According to r2SCAN+D3(BJ)+SOC, Zr6SiP2 (P-62m) has a ΔH_f of -1.09 eV per atom. According to SevenNet-l3i5 (machine-learned potential), Sc3Hf2TaCo6 (Cmmm) has a ΔH_f of -0.41 eV per atom. At the BLYP level, Ta3Ir2 (P4/mmm) shows a ΔH_f of -0.46 eV per atom. According to DFT (r2SCAN), Zr4FeAl2O (P-3m1) has a ΔH_f of -0.73 eV per atom. According to OFR2, Zr4AuCu (I422) has a ΔH_f of -0.26 eV per atom. At the DFT-PBEsol level, Bi12ZrO20 (I23) shows a ΔH_f of -1.43 eV per atom. At the BEEF-vdW level, Mn4AuSn5 (P4/mmm) (remark: doubtful: it includes the strain energy of another functional's geometry) shows a ΔH_f of 0.27 eV per atom. According to DFT (r2SCAN), Hf2TiVO8 (Pmmn) has a ΔH_f of -3.40 eV per atom. According to PET-MAD-S 1.6 (machine-learned potential), MgLi2SiS4 (I-42m) has a ΔH_f of -1.36 eV per atom. According to DFT (r2SCAN), SnGeSc4Te8 (R3m) has a ΔH_f of -0.98 eV per atom. At the DFT-PBEsol level, HfTi4N (C2/c) shows a ΔH_f of -0.71 eV per atom. At the DFT (LDA) level, Sr4HgPb2 (R-3m) shows a ΔH_f of -0.69 eV per atom. According to DFT (r2SCAN), CsLiZrF6 (P-31c) has a ΔH_f of -3.69 eV per atom. According to DFT-PBEsol, LaCuInGa2 (Imm2) has a ΔH_f of -0.52 eV per atom. According to r2SCAN+rVV10, MgHgSn2Sb4 (I-4) has a ΔH_f of -0.07 eV per atom. According to rev-vdW-DF2, C2F6Te (P21/m) has a ΔH_f of -1.28 eV per atom. At the vdW-DF-cx level, BAl3N2P2 (P3m1) (remark: doubtful: it includes the strain energy of another functional's geometry) shows a ΔH_f of -0.41 eV per atom. At the DFT (LDA) level, NbMo2Se2Te4 (P3m1) shows a ΔH_f of -0.50 eV per atom. At the TM level, InAu2Sb (P-1) (remark: doubtful: it includes the strain energy of another functional's geometry) shows a ΔH_f of -0.07 eV per atom. According to BEEF-vdW, Li4RhO4 (I4/m) has a ΔH_f of -1.60 eV per atom. According to DFT-PBEsol, Cd2HgZnS4 (R3m) has a ΔH_f of -0.53 eV per atom. According to DFT (r2SCAN), K2SrZn2Se3S (P1) (P1 configuration, 44% heteroatomic pairs) has a ΔH_f of -1.40 eV per atom. At the MACE-MPA-0 (machine-learned potential) level, ZrTiN2H2 (P4mm) shows a ΔH_f of -0.86 eV per atom. According to rev-vdW-DF2, P8S9 (R-3m) has a ΔH_f of -0.05 eV per atom.